compound	symmetry	case	theory	remark	result
α-cristobalite SiO2(101) with 4.9 single silanols per nm²	-	band of the Si-O stretch of OH bonded to Si (mixed with the bend of OH bonded to Si; motion of the slab's own bonds; 2 modes per cell) at the reacting site after the step O-Mo(NMe2)3* → O-MoH(NMe2)2* + MeN=CH2 (earlier: Mo(NMe2)4 binds at O-H and loses NMe2 as HNMe2), 1.6 nm² cell	GGA-PBEsol	such values missed their lab check in r2SCAN+rVV10; the product may have lower forms	harmonic wavenumber (intensity-weighted mean) 896 cm-1
aqueous Si–N hydrolysis of the Si(OH)₃-NHSiH₃ cluster model of SiN_x with water as the attacking species	-	extra explicit H2O: 6, medium: pure water, mechanism: associative	ωB97M-V/C-PCM//B3LYP-D4	this method missed its lab check; the change with temperature is unreliable; ωB97M-V's Si-N barriers are far below those from measured etch rates	log10 of the Eyring rate per bond in s⁻¹ (80 °C, in pure water) -0.3; log10 of the Eyring rate per bond in s⁻¹ (160 °C, in pure water) 0.2
the reaction Al(acac)(CH3)* → Al(CH3)* + acac* on Al/Cu-terminated θ-CuAl2(101)	-	acac: acetylacetonate	optB88-vdW//rev-vdW-DF2	this method puts whole depositions too far uphill	reaction energy (each species adsorbed separately) 0.94 eV
tetragonal (P42/nmc) HfO2 with Sr on 3.12% of the cation sites and Nb on 6.25% of the cation sites	-	stress-free, one quasi-random Hf29Nb2SrO64 cell	r2SCAN+rVV10	not checked against measurements; the tetragonal cell is distorted, and is tetragonal only on average	Hill bulk modulus 233 GPa; Hill shear modulus 78 GPa
aluminium nitride	-	O_N–Ge_Al pair, charge -1, spin 1/2, about C1 symmetry, nucleus: Al with 4 N at 1.87 to 1.90 Å, 5.04 Å from the atom with the most spin	PBEsol on HSE06 geometries	this charge is never the stable one	quadrupole coupling eQVzz/h of ²⁷Al 2.55 MHz; net spin on the atom (in its Voronoi cell) 0.006 electrons
amorphous mixed oxide of indium, gallium and zinc in the atomic proportions 2:1:3	-	In atom (neighbours O at 2.06, 2.09, 2.11, 2.23 and 2.23 Å; nearest metal Ga at 3.00 Å; 3.19 Å from the defect) at an O vacancy with one H 3.5 Å away (charge 0; as H on metal; the missing O was bonded to 1 Ga and 3 Zn; the metals nearest to the vacant site are Zn at 1.6 Å, Zn at 2.0 Å, Zn at 2.0 Å, Zn at 2.2 Å and Zn at 3.2 Å)	HSE06 on r2SCAN geometries	not checked against measurements; a learned potential made the glass; this method's Ga and In couplings were 30 to 70% too small in two measured radicals; the isotropic part lacks core polarization; this form is never the stable one in HSE06	isotropic ¹¹⁵In hyperfine coupling 96.0 MHz; principal ¹¹⁵In hyperfine value (smallest in size) 86.0 MHz; principal ¹¹⁵In hyperfine value (middle in size) 87.0 MHz; principal ¹¹⁵In hyperfine value (largest in size) 116 MHz
gaseous RuO2	-	name: ruthenium dioxide	G0W0@ωB97X-D3(BJ)//ωB97X-D3(BJ)	not checked against measurements	binding energy of occupied level 1 (counted from the highest, with levels of like energy grouped) 10.1 eV; binding energy of occupied level 2 (counted from the highest, with levels of like energy grouped) 11.5 eV; binding energy of occupied level 3 (counted from the highest, with levels of like energy grouped) 12.3 eV; binding energy of occupied level 4 (counted from the highest, with levels of like energy grouped) 14.7 eV; binding energy of occupied level 5 (counted from the highest, with levels of like energy grouped) 15.4 eV; binding energy of occupied level 6 (counted from the highest, with levels of like energy grouped) 27.8 eV
indium gallium zinc oxide	No. 10	Li_Zn–Li_Zn pair, ordered cation arrangement, net magnetization 0 μB (q = 0), 1 μB (q = -1), local-minimum rather than ground-state structure for q = -1	DD-r2SCAN	from an extrapolated curve; such values missed their lab check	relaxation energy (charge 0, from the geometry of charge -1) 2.27 eV; relaxation energy (charge -1, from the geometry of charge 0) 4.78 eV
β-Si₃N₄(0001) covered with NH₂ (6.0 nm⁻²) and NH (6.0 nm⁻²)	-	band of the N-H stretch of NH bonded to Hf and Si (one mode per cell) at the reacting site after the step N-H* + N-Hf(NH2)3* → (N)2Hf(NH2)2* + NH3 (earlier: HfCl4 binds at N-H and loses Cl as HCl, then NH3 replaces the grafted group's Cl with NH2, releasing HCl (three times)), cell covering 1.5 square nanometres	r2SCAN+rVV10	not checked against measurements; the product may have lower forms	infrared intensity (per cell, field normal to the surface) 0.0 km/mol
iridium monosilicide	No. 62	vacancy-mediated migration of Re, replacing iridium, paired with an iridium vacancy, b the shortest and c the longest axis	r²SCAN	not checked against measurements; activation energies built on it missed their lab check	migration barrier (along [010]) 3.02 eV; upper bound on the migration barrier (in all three dimensions) 3.14 eV; top of the highest hop in which the guest moves (above the lowest guest-vacancy pair) 3.02 eV
Au-segregated Mo(001)/TiN(001) coincidence interface	-	one solute atom per 0.79 nm², with TiN strained -0.7% and -0.7% to fit a 8:9 surface-cell match at 45° rotation	r²SCAN	not checked against measurements; an idealized interface, with no sites tried inside the TiN	free-surface segregation energy from a substitutional site in bulk Mo (negative if bound) (solute on the Mo fracture surface) -2.42 eV
hydroxyl-covered anatase TiO₂(001) with a terminal OH density of 4.7 × 10¹⁴ cm⁻²	-	Br atom (in Br2HOTi; bonded to Ti; one of 2 alike) of the adsorbed product of the step O-TiBr3* + H2O → O-TiBr2(OH)* + HBr (earlier: TiBr4 binds at O-H and loses Br as HBr), areal coverage of 0.78 per square nanometer	r2SCAN ΔSCF on r2SCAN+rVV10 geometries	its lab check passed, but had no case like this; the real surface's full reconstruction is left out; the product may have lower forms	core-level Br 3d5/2 binding energy (from the vacuum level of the adsorbate-free surface, calibrated to one measured line) 74.27 eV
one Zr atom on free-standing monolayer h-BN with a four-atom hole (one N and its three neighbours) whose 6 rim atoms each carry one H	-	-	RPBE on r2SCAN+rVV10 geometries	the same calculation in r2SCAN+rVV10 missed its lab check	binding energy (at its deepest site, against the free atom, positive if bound) 0.56 eV; energy relative to the free atom (at the transition state for passing through) 0.57 eV; energy relative to an adatom on the pristine sheet (at its deepest site) -0.10 eV; energy relative to an adatom on the pristine sheet (at the transition state for passing through) 1.03 eV
reaction (EtCp)* → cyclo[C(CHCH3)CHCHCHCH]* + H* on Al-terminated Ni2Al3(10-11)	-	-	optB88-vdW//rev-vdW-DF2	not checked against measurements	reaction energy (each species adsorbed separately) -0.30 eV
RhAl (CsCl prototype), Σ5 (310)[001] symmetric tilt GB, Sn on Al site	-	one solute per 0.84 nm² of boundary area	GGA-PBEsol	not checked against measurements	Rice-Wang change in the work of separation per solute atom (negative if embrittling) (solute left where the cleavage finds it) -0.06 eV
O interstitial near the interface of a-Al₂O₃ and the (2̄01) face of β-phase Ga₂O₃	-	0.7 Å into the β-Ga2O3 from interface 1, bonded to 1 Al + 1 Ga + 1 O at charge +1, bonded to 3 Al at charge -2	r²SCAN	one site in one model; the defect moves or rebonds away from this site; its depth differs with its charge; the same calculation in HSE06 missed its lab check	transition level above valence band of β-Ga2O3 (0/-2) 2.14 eV
amorphous-phase Ga₂O₃	-	O atom (bonded to 4 Ga; 2.97 Å from the defect) at interstitial H (charge -1; as H on metal; nearest metals Ga at 1.6 Å, Ga at 2.0 Å, Ga at 2.7 Å, Ga at 2.9 Å and Ga at 2.9 Å)	LAK on r2SCAN geometries	such values missed their lab check; a learned potential made the glass; usually not the lowest form at this charge	quadrupole coupling C_Q of ¹⁷O 1.58 MHz
amorphous In-Ga-Zn oxide (In:Ga:Zn = 5:1:6)	-	In atom (bonded to 5 O; 3.17 Å from the defect) at interstitial H (charge -1; as a hydroxyl; nearest metals Zn at 2.2 Å, Zn at 2.4 Å, In at 2.5 Å, Zn at 2.7 Å and In at 2.7 Å)	r²SCAN	not checked against measurements; a learned potential made the glass; it may ionize in a larger cell; metals trap two of the electrons, and in HSE06 such forms are almost never as stable as charge +1; without the cell's charged background, about 0.2 eV higher per unit of positive charge; with the core hole its sign may differ	initial-state In 1s binding-energy shift (relative to its element's mean in the defect-free film) 0.16 eV; initial-state In 1s binding-energy shift (relative to the same atom without the defect) -0.15 eV
alpha-aluminium oxide	-	Hᵢ–Y_Al pair, charge 0, spin 1/2, about C1 symmetry, nucleus: Y with 6 O at 2.06 to 2.29 Å, part of the defect, 2.78 Å from the atom with the most spin	r2SCAN on HSE06 geometries	this charge is never the stable one; the isotropic part lacks core polarization	isotropic ⁸⁹Y hyperfine coupling a 2.31 MHz; axial ⁸⁹Y hyperfine coupling b (A∥ = a + 2b) 0.09 MHz
an extra Ta atom in fluorosilicate glass (SiOF) with 7% F	-	mean over cells' lowest sites	r²SCAN	not checked against measurements; the glass is a bond-switching model	transition level above valence band (+3/+2) 1.36 eV; transition level above valence band (+2/+1) 1.78 eV; transition level above valence band (+1/0) 3.15 eV
cobalt monoaluminide	No. 221	antisite mixing between the sublattices, long-range order 0.51, with 1 for full order and 0 for random, initialized ferromagnetically, frozen ions, averaged over crystal directions	r2SCAN + Kubo-Greenwood on PBEsol geometries	not checked against measurements; functionals differ widely on it; a cell changed shape, which a film might not allow; this functional tends to overestimate metals' moments	residual resistivity of one spin channel alone (spin parallel to the starting moments) 100 μΩ cm; residual resistivity of one spin channel alone (spin antiparallel to the starting moments) 980 μΩ cm
hafnium orthosilicate	No. 141	vanadium atom occupying a Hf lattice site, total spin moment of 0 μB in the +1 charge state and 1 μB in the 0 charge state	HSE	such energies were too low in their lab check	vertical emission energy if radiative (electron capture at charge +1) 5.23 eV; vertical photoionization energy (electron release from charge 0) 6.92 eV; vertical emission energy if radiative (hole capture at charge 0) 0.33 eV; vertical photoionization energy (hole release from charge +1) 2.01 eV
germanium	-	V_Ge–In_Ge pair, at the measured lattice, charge -2, spin 1/2, about C2h symmetry, nucleus: Ge with 4 Ge at 2.45 to 2.49 Å, 4.61 Å from the atom with the most spin, mean of 2 alike	DD-PBE0 on HSE06 geometries	probably depends on the cell's size; sensitive to the k-mesh; the isotropic part lacks core polarization	isotropic ⁷³Ge hyperfine coupling a 1.22 MHz; axial ⁷³Ge hyperfine coupling b (A∥ = a + 2b) 0.12 MHz
amorphous mixed oxide of indium, gallium and zinc in the atomic proportions 1:4:1	-	O vacancy holding one H (charge 0; with one electron trapped on metals)	r²SCAN	not checked against measurements; a learned potential made the glass; such forms are almost never the stable ones; most sites may ionize in a larger cell; some sites aren't minima in HSE06; some sites have a separate and much higher structure than the next lower charge's	standard deviation of the whole ESR pattern from In, Ga and H hyperfine splittings (mean over 21 sites) 208.6 mT; standard deviation of the whole ESR pattern from In, Ga and H hyperfine splittings (lowest of 21 sites) 49.1 mT; standard deviation of the whole ESR pattern from In, Ga and H hyperfine splittings (highest of 21 sites) 745.5 mT; scatter (1σ) of the standard deviation of the whole ESR pattern from In, Ga and H hyperfine splittings (over 21 sites) 211.2 mT